DFT results

amorphous InGaZnO4 of low density (5.24 g/cm³), In atom (bonded to 5 O at 2.07 to 2.26 Å), defect-free, quenched sample 5 | r2SCAN with semicore states (remark: such values missed their lab check, which had only other elements; a learned potential made the glass) | C_Q(¹¹⁵In): 219 MHz
the gas-phase dissociative ionization e⁻ + SiPhF3 → SiPhF2 + F⁺ + 2 e⁻ | ωB97M-V//ωB97X-D3(BJ) (remark: not checked against measurements) | thermochemical onset at 0 K: 24.45 eV
4H-SiC(11-20) surface covered with nitrided SiO₂, N atom (bonded to 1 H at 1.01 Å and 2 Si at 1.73 to 1.75 Å; bonded to the added H; 0.7 Å into the 4H-SiC from the interface) at a Si vacancy with added 4 H (charge 0; 1.9 Å into the 4H-SiC from the interface) in a stack | HSE06 ΔSCF (remark: atoms' shifts narrowly missed their lab check; one small model of the interface) | BE(N 1s) from the valence-band edge EV of 4H-SiC after calibration against a single measured line: 396.56 eV
an isolated pair of neutral Ga and Ru atoms, lowest electronic state found, relative to the separate atoms | scalar-relativistic r2SCAN (remark: not checked against measurements) | E_int at R = 0.3 Å: 8594.3 eV | E_int at R = 0.35 Å: 5767.0 eV | E_int at R = 0.4 Å: 3993.6 eV | E_int at R = 0.45 Å: 2874.4 eV | E_int at R = 0.5 Å: 2097.8 eV | E_int at R = 0.6 Å: 1094.6 eV
amorphous 1:1:2 indium-gallium-zinc oxide, Ga atom (bonded to 4 O; 3.21 Å from the defect) at an O vacancy holding one H (charge +1; as H on metal; the missing O was bonded to 1 Ga and 2 Zn; nearest metals Zn at 1.7 Å, Zn at 1.8 Å, Ga at 2.6 Å, Zn at 3.1 Å and Ga at 3.2 Å) | HSE06 on r2SCAN geometries (remark: such values missed their lab check; a learned potential made the glass) | ⁷¹Ga QCC (C_Q): 14.4 MHz
gas-phase dissociative ionization e⁻ + C6H5F → Ph + F⁺ + 2 e⁻, parent molecule: fluorobenzene | PBE0-D3(BJ)//ωB97X-D3(BJ) | thermochemical onset at 0 K: 22.80 eV
clean Ru(0001), reaction [C5H14NSi]* + Hf(OiPr)4 → OiPr* + [C5H14NSi]Hf(OiPr)3* (Hf(OiPr)4 = tetraisopropoxohafnium) at a full inhibitor layer of (dimethylamino)trimethylsilane (bound by SiMe3(NMe2) → SiC5H14N* + ½ H2; 1.9 per nm²), in-plane cell area 1.57 nm² | rev-vdW-DF2//r2SCAN+rVV10 (remark: not checked against measurements) | reaction energy to the adsorbed products, relative to the separated reactants: 0.51 eV
gaseous ZrCl3(OSiMe3), name: trichloro(trimethylsiloxo)zirconium | binary-encounter-Bethe (BEB) theory on Hartree-Fock orbitals with an ωB97M-V threshold (remark: not checked against measurements; Hartree-Fock's electronic state may differ from DFT's) | peak electron-impact total ionization cross section (TICS): 24.9 Å² | peak position of the electron-impact ionization cross section: 75 eV
clean W(110), reaction HfCl4 → HfCl3* + Cl* at a full inhibitor layer of butylphosphonic acid (bound by BuPO3H2 → PC4H10O3* + ½ H2; 5.4 per nm²), in-plane cell area 1.48 nm² | optB88-vdW//r2SCAN+rVV10 (remark: not checked against measurements; the inhibitors move aside, over an unknown barrier; the top may be a constrained point on the way into the layer) | transition-state level, with the zero of energy at the separated reactants: 1.39 eV | ETS(inhibited) − ETS(uninhibited), each at its best site: 3.84 eV
Si, Al–Ni defect pair (Al_Si–Niᵢ), energetically preferred configuration in each charge state | HSE06 hybrid DFT | formation energy change ΔE_form of the defect in charge state 0 for a -1.5% hydrostatic change in cell volume: 110 meV | formation energy change ΔE_form of the defect in charge state 0 for a +1.5% hydrostatic change in cell volume: -107 meV | change in defect formation energy at -2% biaxial strain in the (001) plane, most favorable orientation, charge state 0: 119 meV | change in defect formation energy at +2% biaxial strain in the (001) plane, most favorable orientation, charge state 0: -210 meV | formation energy at -1% strain under [110] uniaxial stress relative to the unstrained crystal, charge state 0, energetically most favourable orientation: 0 meV | formation energy at +1% strain under [110] uniaxial stress relative to the unstrained crystal, charge state 0, energetically most favourable orientation: -58 meV
NH₂/NH-terminated β-Si₃N₄(0001) (6.0 NH₂ nm⁻², 6.0 NH nm⁻²), band of the antisymmetric N-H stretch of weakly hydrogen-bonded NH2 bonded to Si (the higher in wavenumber of 2 such; one mode per cell) at the reacting site after the step Mo(CO)6 → Mo(CO)5* + CO, 1.5 nm² per periodic cell | r2SCAN+rVV10 (remark: not checked against measurements; the product may have lower forms) | out-of-plane IR intensity per cell: 16 km/mol
amorphous SiO2 with 4.1 OH per nm², reaction O-H* + AlMe3 → O-AlMe2* + CH4 (AlMe3 = trimethylaluminium), 1.45 nm² cell, gas at 10 Pa | transition-state theory on optB88-vdW//r2SCAN+rVV10 (remark: not checked against measurements; one patch of a glass that a learned potential made; the slab has a lower form) | Arrhenius desorption energy E_des of the gaseous product, T = 250 °C: 0.19 eV | log10 of the desorption rate constant of the gaseous product in s⁻¹ at 250 °C: 11.1
the gas-phase ion-pair formation e⁻ + V(O)Me2 → V(O)Me⁺ + CH3⁻ + e⁻ | r2SCAN-D4//ωB97X-D3(BJ) (remark: not checked against measurements) | thermochemical onset at 0 K: 10.36 eV
splitting of the Si–Si bond of the Si model cluster SiH₃-SiH₃ on reaction with the HF₂⁻ anion under aqueous conditions, explicit solvation by 3 further H2O, 1 mol dm⁻³ etchant, by an associative mechanism | DLPNO-CCSD(T)/CBS//B3LYP-D4 plus ωB97M-V/SMD solvation (remark: this method missed its lab check) | Gibbs free energy barrier at 25 °C (largest rise from the reactants or any preceding minimum): 102.7 kJ/mol | per-bond log10 TST rate (rate in s⁻¹) for 1 M etchant at T = 25 °C: -5.2
Ti + Ag system (two neutral atoms in free space), lowest-energy state found, zero impact parameter, as a function of c.m. collision energy | scalar-relativistic MP2 (remark: not checked against measurements) | classical turning point at 1000 eV: 0.599 Å | classical turning point at 3000 eV: 0.4126 Å
O_i defect in amorphous In-Zn oxide, cation ratio In:Zn = 2:1, at a site where it rests at charge 0 as a peroxide ion, with O bonded to Zn at 2.02 Å, In at 2.31 Å, and O bonded to In at 2.12 Å, Zn at 2.15 Å, Zn at 2.16 Å, Fermi level at the conduction band minimum, against ½O2 | HSE06 hybrid DFT (remark: a learned potential made the glass; not checked against measurements, and a related check on crystals missed; one site in one model) | E_form, charge state 0: 0.85 eV | E_form, charge state -2: -0.12 eV